Computed values

Calculations on MoGe (space group Pm-3m, #221) with PBEsol (remark: without LO-TO splitting) yield an ω_max(Γ) of 205 cm^-1. Experimentally, LaNi2Si2 (I4/mmm) has a = 4.111, c = 9.69 Å (BaAl4 type). Calculations on LaNi2Si2 (space group I4/mmm) with r²SCAN yield a lattice parameter c of 9.677 Å. With r²SCAN, we obtain for Ag2FePd3 (space group P4/mmm, #123) an average DOS within approximately ±0.2 eV of the Fermi level of 0.445 states/eV per atom, a DOS spin polarization near EF of -40.95 % and a largest single-site spin moment (m_max) of 3.463 Bohr magnetons. With r²SCAN, we obtain for Hf2O (space group P42/mnm, #136) a formation enthalpy of -1.79 eV per atom. Calculations on Si3C (space group P-4m2, #115) with PBEsol (remark: doubtful) yield a Drude plasma frequency for light polarized along c of 1.714 eV and a ρλ along the c-axis of 81.92 10⁻¹⁶ Ω m². Calculations on AlKO2 (space group Pna21, #33) with DD-r²SCANH yield a calculated lowest direct band-gap energy E_dir of 7.944 eV. Calculations on Mo2Nb2CN3 (space group P2/m, #10) with PBEsol yield a formation enthalpy of -0.80 eV per atom. Calculations on ZnPt2Sc (space group P4/mmm, #123) with r²SCAN yield a lattice parameter a of 3.327 Å, a lattice parameter c of 5.745 Å, a density ρ of 13.07 g cm⁻³ and an average nearest-neighbor distance of 2.740 Å.